Computed values

## triclinic Li3S27Sb17 in P1, #1
r²SCAN+rVV10 results
formation energy: -0.42 eV per atom